First-principles data

| Crystal | Symmetry | Functional | Remark | Formation energy referenced to the R-3m phases of Hf<sub>3</sub>TiSe<sub>8</sub> and Zr<sub>3</sub>TiSe<sub>8</sub> [meV atom⁻¹] |
|---|---|---|---|---|
| monoclinic Hf<sub>2</sub>ZrTiSe<sub>8</sub> | No. 12 | BEEF-vdW | doubtful: it includes the strain energy of another functional's geometry | 0.298 |